Calculated properties

a-Y2O3/a-SiO2 interface with a nearby oxygen vacancy, a-Y2O3 side, 3.7 Å from interface 1, site with 3 Y nearest neighbors / r2SCAN (remark: one site in one model; a lower structure may be missing; the same calculation in HSE06 missed its lab check) / thermodynamic transition level ε(+2/+1) relative to the valence band maximum of amorphous Y2O3 3.03 eV